{"formula": "W(110) with adsorbed RuO4 and no other surface species or termination layer", "case": "coverage 0.88 per nm², intact", "xc": "r2SCAN+rVV10", "remark": "partly dissociated, with a bond stretched by over 18%; at best metastable, as a reacted form is lower in r2SCAN+rVV10", "shortest bond from adsorbate O to surface W [Å]": 2.07, "largest change in Ru-O bond length on adsorption [Å]": 0.419}